Relaxed structures from a DFT study of Ga on Hf's site near the interface of amorphous HfO2 on amorphous In3GaZn2O8

They can include metastable forms and reference structures, such as a clean host or a free molecule. Learned potentials proposed many of the starting structures, and made any amorphous part.

A periodic cell (Ga11Hf39In30O160Zn20, charge -1), relaxed in r2SCAN:
260
Lattice="11 0 0 0 11 0 0 0 26.6804" pbc="T T T"
O 4.358 5.747 0.323
In 1.724 9.252 0.258
O 5.066 0.018 0.508
Ga 0.838 4.084 0.746
O 3.474 8.266 0.719
In 9.623 1.835 0.95
O 10.51 5.399 0.919
Zn 5.067 1.88 1.081
O 0.4 7.79 1.127
O 7.008 5.298 1.423
Zn 6.9 7.385 1.417
O 7.412 9.662 1.478
O 8.847 7.341 1.584
In 9.607 9.39 1.789
O 0.59 2.611 1.923
In 4.866 9.507 1.943
O 0.696 10.217 1.898
In 1.888 0.952 1.966
O 1.941 5.057 1.98
In 3.653 6.511 2.096
Zn 7.216 0.422 2.276
In 8.882 5.259 2.342
O 3.571 2.158 2.422
Zn 5.924 4.119 2.446
Ga 0.725 6.456 2.406
O 9.231 0.407 2.481
O 6.429 2.276 2.507
O 9.142 3.194 2.761
O 5.38 7.609 2.757
O 3.124 10.408 2.924
Zn 3.02 3.803 3.288
O 2.111 7.344 3.287
O 4.596 5.019 3.455
O 5.773 10.709 3.535
O 10.5 5.923 3.669
In 1.527 9.252 3.698
Zn 4.227 0.85 3.838
O 10.251 9.08 3.883
Zn 7.747 2.433 3.973
In 10.991 3.362 3.989
O 7.874 5.605 4.237
O 0.675 1.262 4.279
In 9.931 0.111 4.524
In 5.752 6.568 4.661
In 9.226 7.366 4.669
O 1.849 3.949 4.782
O 7.99 0.679 4.938
O 7.268 8.083 4.866
In 6.616 9.93 5.311
O 3.477 1.32 5.496
O 9.77 3.632 5.633
O 7.027 3.08 5.683
O 3.818 6.9 5.67
O 1.829 9.293 5.755
Ga 8.058 4.637 5.857
In 1.52 1.121 6.247
In 2.591 5.256 6.227
O 4.724 9.689 6.324
O 6.289 5.498 6.365
O 10.639 0.008 6.529
Ga 3.33 8.453 6.526
O 9.883 7.918 6.553
Ga 4.238 0.388 6.914
Zn 5.472 3.569 6.889
In 7.604 1.403 6.958
Zn 0.313 9.139 6.994
O 7.446 10.327 7.191
O 5.545 1.552 7.417
O 8.799 5.295 7.439
O 3.799 4.228 7.515
O 0.993 5.511 7.477
In 10.56 3.952 7.657
O 2.708 0.267 7.901
O 0.837 2.231 7.934
Ga 9.112 7.037 7.934
O 9.062 2.285 8.076
Zn 6.312 6.039 8.181
O 2.799 8.068 8.252
In 10.295 0.535 8.578
O 7.499 7.538 8.732
O 6.294 4.047 8.801
O 0.488 9.724 8.872
Zn 1.452 6.689 9.002
In 7.005 9.674 9.091
O 10.384 6.992 9.274
Zn 5.394 1.292 9.438
Zn 2.103 1.898 9.376
In 2.627 9.762 9.538
In 4.258 4.441 9.583
O 4.945 10.362 9.574
O 7.269 1.126 9.685
In 7.988 3.319 9.728
O 9.047 9.984 9.735
O 10.018 4.196 9.76
O 5.234 6.399 9.829
O 3.956 2.417 9.89
O 2.603 5.62 10.278
Ga 10.504 8.759 10.279
O 10.431 1.141 10.537
O 2.283 0.431 10.748
Ga 9.765 5.868 10.743
O 1.286 7.974 10.742
In 6.993 7.048 10.98
O 7.971 5.222 11.117
O 6.63 9.079 11.149
In 3.746 7.146 11.17
In 8.513 0.513 11.262
O 1.644 2.949 11.263
O 9.138 7.624 11.329
In 10.58 2.995 11.557
O 3.531 9.128 11.554
Ga 5.13 10.097 11.566
O 8.463 2.645 11.722
Zn 0.768 0.344 11.918
In 3.542 1.901 11.946
O 4.019 4.064 12.097
O 10.81 5.167 12.121
O 10.8 9.646 12.143
O 5.413 0.862 12.222
In 1.977 4.79 12.206
O 5.447 6.742 12.539
In 1.296 8.226 12.85
Zn 8.018 4.164 12.855
In 9.136 8.724 13.125
O 8.052 10.646 13.051
O 10.787 1.517 13.163
Ga 5.004 5.076 13.239
O 2.691 6.585 13.178
O 2.556 0.985 13.569
O 5.166 9.816 13.664
O 6.378 4.011 13.758
O 10.695 7.331 13.861
Zn 5.86 8.014 14.024
O 1.063 4.072 14.066
Ga 10.708 5.486 14.149
O 7.721 7.706 14.135
Hf 6.348 0.381 14.221
Zn 3.321 10.33 14.333
O 9.094 4.577 14.385
Zn 9.79 0.659 14.699
Hf 1.138 2.101 14.685
O 2.196 8.701 14.732
O 4.391 5.288 14.973
O 5.229 1.915 15.091
O 8.068 0.457 15.396
Hf 3.16 6.91 15.401
O 0.496 10.935 15.364
Zn 8.4 6.696 15.577
O 10.425 2.376 15.706
O 4.902 7.937 15.714
Hf 5.865 3.901 15.759
O 10.159 5.918 16.148
O 2.481 2.358 16.175
O 1.911 5.647 16.25
O 5.838 10.73 16.157
O 3.12 10.71 16.279
O 7.53 2.84 16.388
Hf 9.327 3.903 16.39
O 6.968 5.482 16.365
Hf 1.371 9.73 16.676
Hf 4.334 1.206 16.82
O 7.679 7.946 17.056
Hf 5.84 8.936 17.214
Hf 7.818 0.961 17.32
O 4.651 3.437 17.309
O 2.541 7.926 17.368
O 10.814 8.274 17.358
O 0.151 4.116 17.614
Hf 0.658 6.369 17.628
O 9.518 10.709 17.645
Hf 2.071 3.401 17.835
O 8.685 4.704 18.174
O 5.956 1.304 18.282
O 9.245 2.095 18.284
Hf 7.112 6.04 18.329
Hf 9.078 8.834 18.329
O 5.327 7.409 18.455
O 4.525 9.93 18.539
O 7.255 10.058 18.519
O 1.314 10.693 18.476
O 3.37 1.924 18.646
O 2.216 5.135 18.869
O 0.923 2.184 19.101
Hf 10.515 0.6 19.218
O 6.012 4.815 19.309
Hf 3.58 8.182 19.323
Hf 5.237 3.016 19.411
Hf 10.083 3.698 19.435
O 10.704 5.877 19.521
O 8.376 7.214 19.491
O 1.481 7.747 19.795
O 10.034 9.518 19.997
Hf 5.942 10.749 20.037
Hf 2.515 0.713 20.064
O 6.824 2.431 20.489
O 4.526 1.075 20.71
O 9.841 1.96 20.714
O 8.702 4.522 20.707
Hf 1.531 5.805 20.666
O 3.643 6.657 20.688
O 2.749 9.737 20.727
O 0.663 0.216 21.002
O 5.154 9.114 20.952
O 4.316 3.719 21.132
O 0.454 4.019 21.095
Hf 9.31 6.359 21.135
Hf 0.723 9.106 21.195
O 7.388 10.714 21.384
O 2.312 1.963 21.707
O 0.092 7.003 21.925
Hf 7.494 3.486 21.967
Hf 0.328 2.167 22.078
O 8.043 7.63 22.091
Hf 4.41 5.518 22.197
O 6.425 5.216 22.372
Hf 4.155 2.175 22.635
O 2.279 5.65 22.557
Hf 3.932 9.153 22.567
Hf 8.215 9.545 22.657
O 1.979 8.582 22.825
O 10.227 9.429 22.801
O 4.194 0.056 23.109
O 8.865 5.377 23.083
O 6.197 2.373 23.249
O 8.899 2.626 23.272
O 4.827 7.382 23.287
O 4.049 4.072 23.619
O 0.619 0.678 23.734
O 0.44 3.256 23.832
Hf 7.265 6.6 23.79
Hf 1.353 6.888 23.82
O 7.281 8.663 24.268
O 8.619 10.933 24.261
Hf 9.729 4.216 24.535
O 3.218 1.859 24.559
Hf 7.529 1.719 24.67
Hf 10.512 10.263 24.69
O 6.137 0.201 24.917
O 10.939 5.917 24.912
O 3.758 9.214 24.857
O 5.769 5.797 24.996
O 2.807 6.319 25.062
Hf 4.13 0.135 25.247
O 0.584 8.514 25.242
Hf 1.179 1.906 25.271
O 8.059 3.513 25.499
O 8.406 6.275 25.492
Hf 3.866 4.321 25.587
Hf 4.495 7.389 25.572
Hf 7.283 9.902 26.073
O 10.846 0.58 26.208
O 10.605 3.135 26.21
O 9.29 9.157 26.224
O 2.179 3.516 26.292
Zn 6.766 4.692 26.296
O 5.299 3.152 26.352
Hf 10.03 7.117 26.352
O 2.389 0.315 26.507
O 7.927 0.968 26.642
O 6.041 8.3 26.564

A periodic cell (Ga11Hf39In30O160Zn20, charge -1), relaxed in r2SCAN:
260
Lattice="11 0 0 0 11 0 0 0 26.6804" pbc="T T T"
O 4.336 5.736 0.322
In 1.718 9.249 0.252
O 5.047 0.018 0.517
Ga 0.843 4.083 0.741
O 3.466 8.261 0.725
O 10.511 5.396 0.913
In 9.625 1.837 0.95
Zn 5.065 1.885 1.08
O 0.393 7.793 1.127
O 7 5.303 1.433
Zn 6.902 7.393 1.417
O 7.406 9.652 1.475
O 8.848 7.343 1.589
In 9.61 9.39 1.789
O 0.589 2.613 1.917
O 0.702 10.218 1.898
In 1.888 0.955 1.979
O 1.94 5.055 1.981
In 4.863 9.511 1.955
In 3.656 6.508 2.104
Zn 7.217 0.424 2.262
In 8.883 5.267 2.341
O 3.573 2.164 2.424
Ga 0.727 6.459 2.402
O 9.231 0.407 2.479
O 6.43 2.283 2.503
Zn 5.926 4.124 2.467
O 9.146 3.201 2.76
O 5.382 7.613 2.757
O 3.13 10.414 2.936
Zn 3.027 3.804 3.297
O 2.111 7.344 3.29
O 4.597 5.028 3.47
O 5.787 10.718 3.538
O 10.504 5.928 3.667
In 1.532 9.254 3.7
Zn 4.24 0.857 3.844
O 10.26 9.094 3.884
Zn 7.75 2.442 3.967
In -0.001 3.383 3.987
O 7.884 5.632 4.236
O 0.696 1.277 4.266
In 9.947 0.13 4.519
In 5.765 6.595 4.667
In 9.236 7.383 4.672
O 1.858 3.961 4.79
O 8.009 0.705 4.945
O 7.28 8.112 4.873
In 6.64 9.963 5.326
O 3.505 1.349 5.501
O 9.787 3.656 5.634
O 7.044 3.112 5.674
O 3.833 6.934 5.671
O 1.845 9.323 5.754
Ga 8.083 4.663 5.855
In 1.544 1.151 6.239
In 2.611 5.28 6.224
O 4.746 9.726 6.333
O 6.314 5.529 6.369
O 10.656 0.051 6.525
O 9.903 7.955 6.548
Ga 3.35 8.491 6.526
Ga 4.269 0.428 6.929
Zn 5.501 3.609 6.891
In 7.637 1.453 6.963
Zn 0.324 9.184 6.992
O 7.468 10.378 7.207
O 5.576 1.597 7.423
O 8.83 5.333 7.43
O 3.828 4.264 7.512
O 1.012 5.546 7.47
In 10.578 3.987 7.666
O 2.732 0.302 7.903
O 0.863 2.27 7.921
Ga 9.149 7.068 7.935
O 9.086 2.341 8.087
Zn 6.355 6.081 8.184
O 2.821 8.112 8.254
In 10.317 0.597 8.578
O 7.541 7.572 8.737
O 6.34 4.102 8.812
O 0.497 9.777 8.868
Zn 1.473 6.733 8.986
In 7.042 9.69 9.099
O 10.42 7.041 9.274
Zn 5.442 1.35 9.445
Zn 2.13 1.956 9.369
In 2.636 9.805 9.536
In 4.309 4.483 9.576
O 5.009 10.42 9.56
O 7.309 1.259 9.741
O 9.059 10.06 9.742
In 8.023 3.384 9.787
O 10.046 4.255 9.784
O 5.273 6.448 9.83
O 3.989 2.461 9.887
O 2.648 5.669 10.244
Ga 10.513 8.816 10.271
O 10.453 1.219 10.533
O 2.308 0.473 10.742
O 1.314 8.036 10.731
Ga 9.817 5.929 10.771
In 7.014 7.076 11.007
In 3.765 7.204 11.148
O 1.676 2.989 11.198
O 8.025 5.281 11.174
O 6.651 9.104 11.157
In 8.555 0.599 11.284
O 9.169 7.684 11.32
O 3.569 9.185 11.524
Ga 5.163 10.15 11.542
In 10.631 3.058 11.598
O 8.525 2.739 11.815
Zn 0.784 0.381 11.89
In 3.559 1.939 11.941
O 4.07 4.095 12.1
In 2.036 4.82 12.143
O 10.896 5.258 12.139
O 10.798 9.697 12.123
O 5.433 0.907 12.218
O 5.43 6.774 12.54
In 1.267 8.266 12.833
Zn 8.147 4.294 12.957
O 8.053 10.695 13.039
O 2.683 6.64 13.139
In 9.132 8.775 13.122
O 10.806 1.515 13.157
Ga 5.012 5.119 13.27
O 2.575 1.034 13.572
O 5.175 9.867 13.661
O 6.452 4.134 13.789
O 10.673 7.416 13.91
O 1.161 3.998 13.957
Zn 5.835 8.06 14.001
O 7.689 7.734 14.078
Hf 6.357 0.413 14.214
Ga 10.981 5.576 14.234
Zn 3.341 10.389 14.324
O 9.268 4.804 14.475
Zn 9.768 0.733 14.696
Hf 1.136 2.11 14.691
O 2.213 8.778 14.683
O 4.309 5.291 14.999
O 5.208 1.94 15.067
Hf 3.083 6.967 15.345
O 8.07 0.415 15.4
O 0.473 10.98 15.397
Zn 8.364 6.722 15.507
O 10.376 2.464 15.642
O 1.333 5.989 15.73
O 4.849 7.981 15.667
Hf 5.852 3.893 15.756
O 2.443 2.414 16.222
O 5.835 10.769 16.172
O 3.111 10.744 16.284
O 7.517 2.81 16.357
Hf 9.263 3.966 16.436
O 6.984 5.441 16.364
O 9.817 6.053 16.597
Hf 1.353 9.749 16.647
Hf 4.344 1.226 16.83
O 7.605 7.959 17.032
Hf 5.793 8.932 17.186
Hf 7.796 0.925 17.321
O 4.699 3.398 17.33
O 2.521 7.809 17.29
O 10.831 8.35 17.369
O 0.091 4.079 17.602
Hf 0.547 6.412 17.597
O 9.48 10.666 17.646
Hf 1.977 3.299 17.927
O 5.945 1.28 18.311
O 9.231 2.017 18.306
O 8.533 4.529 18.291
Hf 7.079 6.012 18.322
Hf 9.034 8.789 18.293
O 5.289 7.385 18.412
O 4.475 9.897 18.537
O 7.222 10.03 18.519
O 1.299 10.661 18.475
O 3.359 1.892 18.667
O 2.157 5.162 18.697
O 0.878 2.106 19.14
Hf 10.472 0.524 19.24
O 5.944 4.851 19.349
Hf 3.56 8.129 19.303
Hf 5.242 3.014 19.422
Hf 10.01 3.637 19.451
O 10.654 5.85 19.517
O 8.336 7.176 19.475
O 1.456 7.716 19.747
O 9.995 9.466 19.989
Hf 5.909 10.692 20.031
Hf 2.508 0.646 20.063
O 6.822 2.467 20.508
Hf 1.503 5.769 20.607
O 3.606 6.582 20.627
O 4.523 1.034 20.718
O 9.823 1.907 20.741
O 2.729 9.68 20.723
O 8.739 4.485 20.796
O 5.121 9.05 20.938
O 0.65 0.158 21.008
O 0.497 3.967 21.036
O 4.272 3.685 21.124
Hf 9.283 6.35 21.126
Hf 0.698 9.059 21.184
O 7.35 10.693 21.382
O 2.307 1.901 21.7
O 0.08 6.974 21.892
Hf 7.465 3.488 22.012
Hf 0.334 2.132 22.068
O 8.018 7.622 22.089
Hf 4.38 5.493 22.176
O 6.395 5.212 22.38
O 2.249 5.635 22.514
Hf 4.144 2.142 22.631
Hf 3.907 9.129 22.565
Hf 8.197 9.537 22.656
O 1.955 8.556 22.819
O 10.208 9.405 22.799
O 4.19 0.026 23.112
O 8.837 5.381 23.117
O 6.173 2.358 23.271
O 8.869 2.616 23.302
O 4.785 7.359 23.274
O 4.025 4.057 23.604
O 0.613 0.661 23.73
O 0.425 3.237 23.811
Hf 7.246 6.597 23.798
Hf 1.341 6.857 23.805
O 7.258 8.659 24.262
O 8.603 10.924 24.264
O 3.209 1.838 24.549
Hf 9.721 4.195 24.538
Hf 7.511 1.714 24.697
Hf 10.5 10.248 24.685
O 6.125 0.187 24.93
O 10.921 5.905 24.903
O 3.731 9.198 24.863
O 5.75 5.786 24.999
O 2.793 6.296 25.044
O 0.573 8.5 25.238
Hf 4.119 0.118 25.252
Hf 1.172 1.891 25.268
O 8.057 3.509 25.528
O 8.379 6.298 25.514
Hf 3.868 4.308 25.575
Hf 4.473 7.377 25.58
Hf 7.277 9.887 26.072
O 10.833 0.571 26.2
O 10.61 3.127 26.204
O 9.284 9.152 26.222
O 5.303 3.137 26.333
O 2.179 3.506 26.281
Zn 6.764 4.7 26.306
Hf 10.025 7.111 26.348
O 2.376 0.314 26.505
O 6.029 8.29 26.556
O 7.919 0.959 26.658

A periodic cell (Ga11Hf39In30O160Zn20, net moment 1 μB), relaxed in r2SCAN:
260
Lattice="11 0 0 0 11 0 0 0 26.6804" pbc="T T T"
O 4.348 5.732 0.318
In 1.726 9.242 0.262
O 5.068 10.999 0.506
Ga 0.839 4.073 0.743
O 3.478 8.253 0.717
O 10.509 5.384 0.905
In 9.623 1.824 0.95
Zn 5.074 1.863 1.084
O 0.402 7.776 1.12
O 7.008 5.284 1.42
Zn 6.901 7.372 1.418
O 7.415 9.653 1.476
O 8.848 7.33 1.565
In 9.613 9.377 1.789
O 0.588 2.601 1.912
O 0.703 10.204 1.899
In 1.885 0.946 1.991
O 1.943 5.046 1.976
In 4.868 9.5 1.957
In 3.661 6.497 2.103
Zn 7.224 0.403 2.304
In 8.886 5.257 2.339
O 3.578 2.149 2.424
Ga 0.734 6.449 2.404
O 9.238 0.396 2.477
O 6.439 2.265 2.5
Zn 5.931 4.108 2.463
O 9.15 3.191 2.757
O 5.388 7.6 2.755
O 3.132 10.401 2.932
Zn 3.032 3.793 3.295
O 2.118 7.336 3.287
O 4.603 5.016 3.463
O 5.783 10.698 3.55
O 10.504 5.921 3.663
In 1.536 9.243 3.705
Zn 4.24 0.844 3.845
O 10.261 9.078 3.883
Zn 7.758 2.439 3.967
In 0 3.368 3.988
O 7.884 5.618 4.233
O 0.701 1.26 4.261
In 9.95 0.115 4.517
In 5.765 6.579 4.667
In 9.238 7.369 4.679
O 1.859 3.948 4.785
O 8.009 0.689 4.937
O 7.282 8.095 4.878
In 6.642 9.943 5.338
O 3.504 1.335 5.503
O 9.78 3.633 5.633
O 7.04 3.101 5.669
O 3.832 6.916 5.673
O 1.85 9.313 5.759
Ga 8.081 4.652 5.854
In 1.544 1.135 6.238
In 2.607 5.262 6.224
O 4.75 9.71 6.347
O 6.315 5.515 6.371
O 10.657 0.035 6.522
Ga 3.353 8.473 6.529
O 9.904 7.942 6.554
Ga 4.27 0.415 6.927
In 7.639 1.445 6.949
Zn 5.5 3.597 6.889
Zn 0.327 9.17 6.992
O 7.474 10.371 7.216
O 5.58 1.582 7.427
O 8.832 5.319 7.428
O 3.826 4.245 7.512
O 1.008 5.521 7.474
In 10.569 3.966 7.667
O 2.737 0.293 7.911
O 0.855 2.25 7.921
Ga 9.152 7.051 7.938
O 9.074 2.326 8.096
Zn 6.355 6.069 8.185
O 2.821 8.094 8.258
In 10.304 0.579 8.571
O 7.542 7.554 8.746
O 6.341 4.094 8.82
O 0.493 9.764 8.87
Zn 1.471 6.712 8.981
In 7.043 9.666 9.102
Zn 2.142 1.934 9.35
O 10.421 7.021 9.281
Zn 5.445 1.33 9.439
In 2.636 9.786 9.535
In 4.312 4.47 9.571
O 5.02 10.399 9.58
O 9.053 10.043 9.747
O 7.305 1.257 9.782
In 8.01 3.361 9.809
O 10.031 4.239 9.795
O 5.267 6.443 9.834
O 3.994 2.445 9.887
O 2.648 5.647 10.247
Ga 10.507 8.798 10.265
O 10.437 1.202 10.526
O 2.312 0.457 10.738
O 1.326 8.023 10.729
Ga 9.803 5.909 10.776
In 7 7.058 11.014
In 3.747 7.196 11.143
O 1.676 2.968 11.198
O 8.012 5.261 11.204
O 6.677 9.098 11.184
In 8.553 0.57 11.3
O 9.16 7.658 11.319
O 3.573 9.176 11.543
In 10.63 3.035 11.583
Ga 5.175 10.131 11.555
Zn 0.771 0.351 11.85
In 3.562 1.917 11.929
O 8.53 2.723 11.857
O 4.082 4.069 12.112
In 2.047 4.791 12.137
O 10.892 5.237 12.149
O 10.78 9.675 12.111
O 5.446 0.899 12.237
O 5.404 6.765 12.55
In 1.252 8.26 12.826
Zn 8.137 4.281 12.985
O 10.827 1.487 13.137
O 2.644 6.617 13.149
In 9.114 8.733 13.122
O 8.105 10.691 13.096
Ga 5.004 5.108 13.281
O 2.609 1.012 13.577
O 5.197 9.855 13.664
O 6.461 4.185 13.866
O 10.657 7.404 13.909
O 1.172 3.978 13.964
Zn 5.825 8.041 14.016
O 7.678 7.691 14.095
Hf 6.346 0.438 14.21
Ga 10.997 5.563 14.175
Zn 3.355 10.348 14.304
O 9.284 4.822 14.533
Zn 9.752 0.67 14.632
Hf 1.155 2.071 14.655
O 2.2 8.766 14.674
O 4.251 5.276 14.998
O 5.221 1.969 15.106
Hf 3.043 6.954 15.339
O 8.042 0.55 15.407
O 0.45 10.935 15.367
Zn 8.288 6.67 15.547
O 10.394 2.4 15.616
O 1.235 6.019 15.738
O 4.804 7.975 15.675
Hf 5.798 3.94 15.814
O 5.821 10.768 16.148
O 2.438 2.36 16.211
O 3.112 10.709 16.267
O 7.504 2.915 16.43
Hf 9.334 3.875 16.404
O 6.827 5.549 16.416
Hf 1.344 9.743 16.634
Hf 4.31 1.212 16.819
O 9.692 6.023 16.787
O 7.579 8.027 17.025
Hf 5.756 8.977 17.161
Hf 7.788 0.983 17.332
O 2.483 7.783 17.284
O 4.566 3.454 17.355
O 10.81 8.352 17.361
O 0.163 4.096 17.566
Hf 0.611 6.444 17.657
O 9.461 10.727 17.655
Hf 2.068 3.324 17.897
O 8.646 4.708 18.206
O 5.924 1.312 18.275
O 9.248 2.131 18.262
Hf 6.993 6.145 18.334
Hf 9.024 8.83 18.29
O 5.293 7.416 18.44
O 4.459 9.919 18.526
O 7.207 10.077 18.517
O 1.29 10.688 18.457
O 3.361 1.861 18.662
O 2.175 5.197 18.707
O 0.908 2.159 19.122
Hf 10.494 0.565 19.22
O 6.038 4.797 19.299
Hf 5.234 3 19.431
Hf 3.562 8.16 19.353
Hf 10.139 3.671 19.453
O 10.684 5.844 19.525
O 8.348 7.218 19.475
O 1.459 7.72 19.731
O 10.005 9.504 19.97
Hf 5.906 10.702 20.036
Hf 2.506 0.66 20.076
O 6.823 2.425 20.492
Hf 1.532 5.784 20.637
O 3.619 6.593 20.647
O 4.519 1.046 20.716
O 9.849 1.941 20.711
O 8.725 4.473 20.691
O 2.712 9.692 20.723
O 5.088 9.048 20.91
O 0.643 0.176 21
O 4.278 3.702 21.115
O 0.517 3.981 21.055
Hf 9.286 6.333 21.117
Hf 0.682 9.073 21.186
O 7.324 10.664 21.402
O 2.306 1.912 21.709
O 0.087 6.973 21.878
Hf 7.503 3.47 21.977
Hf 0.33 2.121 22.094
O 8.033 7.603 22.086
Hf 4.397 5.496 22.208
O 6.413 5.192 22.359
O 2.263 5.639 22.532
Hf 4.153 2.146 22.638
Hf 3.904 9.128 22.581
Hf 8.201 9.518 22.665
O 1.957 8.559 22.812
O 10.219 9.398 22.789
O 4.189 0.028 23.105
O 8.856 5.338 23.055
O 6.193 2.355 23.239
O 8.904 2.596 23.27
O 4.802 7.36 23.264
O 4.039 4.05 23.611
O 0.613 0.658 23.727
O 0.442 3.237 23.818
Hf 7.264 6.573 23.79
Hf 1.351 6.864 23.822
O 7.271 8.634 24.263
O 8.616 10.907 24.251
Hf 9.727 4.196 24.536
O 3.219 1.835 24.551
Hf 7.527 1.695 24.668
Hf 10.507 10.238 24.691
O 3.749 9.191 24.849
O 6.133 0.18 24.912
O 10.934 5.896 24.896
O 5.761 5.781 24.988
O 2.805 6.299 25.047
O 0.584 8.492 25.237
Hf 4.127 0.114 25.253
Hf 1.179 1.883 25.275
O 8.046 3.5 25.481
O 8.414 6.247 25.472
Hf 3.865 4.302 25.586
Hf 4.492 7.373 25.584
Hf 7.281 9.888 26.078
O 10.844 0.555 26.2
O 10.602 3.113 26.198
O 9.287 9.139 26.214
O 5.294 3.133 26.345
O 2.174 3.501 26.281
Zn 6.759 4.67 26.299
Hf 10.031 7.101 26.349
O 2.388 0.304 26.504
O 7.934 0.954 26.628
O 6.044 8.28 26.558
